formula; space group; theory; colour CIELAB (L*); colour CIELAB (a*); colour CIELAB (b*); colour CIELAB (C*)
Sc3Ni4As4; Immm; DFT-r2SCAN; 74; 2; 2; 3
orthorhombic Cu₄GaGe; Cmcm; DFT-r2SCAN; 88; -2; 9; 10
Y3GeOS; P21/m; DFT-r2SCAN; 65; -2; 2; 3
cubic CaAu₃Ga; Pa3̄; DFT-r2SCAN; 86; -2; 7; 8
orthorhombic CsTlAgCl₄; Cmcm; r2SCAN+rVV10; 27; 16; -9; 18
tetragonal BaCoGa; P4/nmm; r2SCAN+rVV10; 73; -3; 7; 7
tetragonal ScTi₂V; P4/mmm; DFT-r2SCAN; 76; 1; -1; 1
Pd2Au5Ga; Pbam; DFT-r2SCAN; 80; 1; 6; 6